{"formula": "Si", "case": "complex formed by substitutional Sb and N at an interstitial site (Sb_Si–N_i), charge +1, spin 1/2, about Cs symmetry, nucleus: Si with 1 N at 1.77 Å and 3 Si at 2.33 to 2.44 Å, 3.04 Å from the atom with the most spin", "xc": "PBEsol on HSE06 geometries", "remark": "sensitive to the k-mesh; the isotropic part lacks core polarization", "A_iso(²⁹Si) [MHz]": -54.4, "anisotropic part b of the silicon-29 hyperfine interaction (where A∥ = a + 2b) [MHz]": -1.61}